DFT results

Crystal, Symmetry, Case, Theory, Remark, Result
non-crystalline SiO2 of normal mass density from a bond-switching simulation, -, "reaction Si-O + NH3 → Si-NH2 + H-O of one molecule with one Si-O bond, at one 1.64 Å bond picked for a low product, with the attacked Si bonded to 4 O, and the leaving O to 2 Si at an angle of 143° to the bond", transition-state theory on r2SCAN+rVV10, "not checked against measurements; the glass is a bond-switching model; rough, as the saddle's unstable mode wasn't resolved; no tunnelling or back reaction", "log10 prefactor (s⁻¹, incl. ZPE term, 900 °C) 10.0"
the gas-phase dissociative electron attachment e⁻ + TaF2(NH2) → TaF(NH2)⁻ + F, -, -, B2GP-PLYP-D3(BJ)//ωB97X-D3(BJ), not checked against measurements; a ground state's spin is unsure, thermochemical reaction threshold ΔE(0 K) 5.88 eV
MgSiO3 (amorphous), -, "reaction Si-O + HF → Si-F + H-O of one molecule with one Si-O bond, at one 1.59 Å bond picked for a low transition state, with the attacked Si bonded to 4 O, and the leaving O to 1 Si and 2 Mg at angles of 90° and 135° to the bond", transition-state theory on r2SCAN+rVV10, not checked against measurements; a learned potential made the glass; other bonds change too; the search is unsure in glasses with a metal; the highest of 2 saddles; the attacked bond doesn't fully break; counted from a lower form of the glass; no tunnelling or back reaction, "log10 of the reaction rate per bond in s⁻¹ at 400 °C, in equilibrium with the gas at 1 bar 6.3; log10 of the reaction rate per bond in s⁻¹ at 900 °C, in equilibrium with the gas at 1 bar 6.3"
freestanding (110)-oriented rutile GeO2 (P42/mnm) film 6 cation layers thick, -, bare, r2SCAN+rVV10, not checked against measurements; the k-mesh can miss a band edge, bulk-referenced electron affinity (average of the two surfaces) 6.01 eV
"rearranged surface-fluorinated m-ZrO2(-111) slab bearing F, with a further 2 F substituted for each of 2.3 O atoms per nm²", -, 1.33 nm² cell, r2SCAN+rVV10, "a rebuilt layer, which a real surface needn't reach", surface-modification-induced change in vacuum level relative to the electrostatic potential at the slab center -0.31 eV
amorphous InGaZnO4 of low density (4.75 g/cm³), -, "O atom (of a hydroxyl; neighbours Zn at 2.00 Å (which has 4 O), Zn at 2.01 Å (4 O), Zn at 2.06 Å (4 O); H at 0.998 Å; 1.0 Å from the defect) at interstitial H (charge -1; as a hydroxyl; nearest metals Zn at 2.4 Å, Zn at 2.4 Å, Zn at 2.5 Å, Zn at 2.5 Å and Ga at 2.6 Å)", r2SCAN, "such values missed their lab check; a learned potential made the glass; it may ionize in a larger cell; metals trap two of the electrons, and in HSE06 such forms are almost never as stable as charge +1", electric quadrupole coupling constant C_Q of the O-17 nucleus -4.59 MHz; EFG tensor asymmetry 0.62
"H/Ru(0001) (θ = 1 ML, fcc hollows)", -, "reaction MoO2Cl2 → MoOCl2* + O*, 1.01 nm² cell, gas at 10 Pa", transition-state theory on r2SCAN+rVV10, this method missed its lab check on sticking probabilities; another reaction may be faster, log10 of the frequency factor for reaction of the adsorbed molecule in s⁻¹ at 250 °C 11.5; decadic logarithm of the rate coefficient in s⁻¹ for reaction out of the adsorbed state at 250 °C 2.5
freestanding (111)-oriented nonpolar Pbcn HfO2 thin film with a thickness of 5 cation layers, -, "indexed on a 4.9 × 5.7 × 5.2 Å cell, at -1.5% biaxial strain, bare", one-shot HSE06 on r2SCAN+rVV10 orbitals and geometries, "not checked against measurements; the film left that phase as it relaxed, and what it became depends on the search", "slab excess energy over the equally strained bulk, divided by the combined area of both faces 1.213 J m-2; E − E_bulk(monoclinic P21/c, unstrained) 441.1 meV per cation"
gaseous Ge2H6, -, name: digermane, ωB97M-V without VV10//ωB97X-D3(BJ), not checked against measurements, mean static electronic polarisability 10.4 Å^3
SiClN(CH3)2 surface species on a NbSi2(10-12) slab with silicon termination, -, -, optB88-vdW//rev-vdW-DF2, the same calculation in rev-vdW-DF2 missed its lab check, "formation energy relative to CH4(g), NH3(g), SiH4(g), HCl(g) and H2(g) -0.71 eV"
SiCl2 adsorbed on tetragonal MoSi2(110) with mixed Mo/Si termination, -, -, rev-vdW-DF2, this method missed its lab check, "adsorbate binding energy (negative = attractive) -2.38 eV; reaction energy to form it from the gases HCl, SiH4 and H2 -2.58 eV"
Co(CH2CHCH2)* → Co* + CH2CHCH2* on the Co(0001) surface, -, -, rev-vdW-DF2, "this method missed its lab check; no saddle, as the path falls straight to the products", "maximum energy along the proposed reaction path, relative to the adsorbed reactant 0.22 eV"
wurtzite GaN with Ca on 8.33% of the cation sites and Ge on 8.33% of the cation sites, -, "stress-free, one quasi-random Ga40Ca4Ge4N48 cell, uniform polarization reversal through the layered hexagonal structure", r2SCAN+rVV10, this method missed its lab check; real films switch at far lower fields, "forward-switching intrinsic E_c, from the steepest gradient of the energy–polarization path 41.2 MV/cm; intrinsic switching field from the maximum slope of the energy path, backward 41.1 MV/cm"
LaCl3 (10-10), -, "reaction La(py)2* + 3 Cl* → La vacancy + LaCl3(py)2(g) (py = pyridine) at a top La atom (originally bonded to 8 Cl), 1.96 nm² cell", RPBE//r2SCAN+rVV10, not checked against measurements; a state may be metastable, energy required for desorption of the etch product 0.70 eV
a-Si3N4 with coverages of 4.3 nm⁻² for F and 4.3 nm⁻² for NH, -, "etch step (*N)2SiF2 + CF4(g) → (*N)SiF3 + *N(CF3) (CF4 breaking the Si-N back bond; once the site has reacted with 1 HF), at the Si that starts bonded to F at 1.58, F at 1.58, N at 1.72 and N at 1.74 Å, whose 1.72 Å bond breaks, 1.16 nm² cell", transition-state theory on RPBE//r2SCAN+rVV10, "r2SCAN+rVV10 missed its lab check on barriers; its edge-sharing tetrahedra may be unusually reactive; one patch of a glass that a learned potential made; one site of one small amorphous model; the surface is metastable, as it has a lower form", log10 of the rate of passage through the TS in s⁻¹ per free site from the gas-phase reactant at 1 Torr and 25 °C -64.4; log10 of the rate of passage through the TS in s⁻¹ per free site from the gas-phase reactant at 1 Torr and 250 °C -35.9; log10 of the rate of passage through the TS in s⁻¹ per free site from the gas-phase reactant at 1 Torr and 600 °C -20.6
wurtzite AlN, P63mc, "Si on Al's site, net spin 1 μB at charge 0 and 0 μB at charge -1", HSE06 + one-dimensional multiphonon theory, "one charge is never the lowest (negative U); such values missed their lab check badly, and real capture can be far faster", "σ_n(T = 300 K) for direct multiphonon capture of an electron at a defect of charge 0 3.6e-19 cm²; σ_n(T = 150 K) for direct multiphonon capture of an electron at a defect of charge 0 5.8e-22 cm²; σ_n(T = 450 K) for direct multiphonon capture of an electron at a defect of charge 0 8.2e-18 cm²; nonradiative electron capture coefficient at 300 K, direct multiphonon emission, for a center initially in charge state 0 7.7e-12 cm³/s; activation energy of the electron capture cross-section near 300 K, charge state 0 0.23 eV"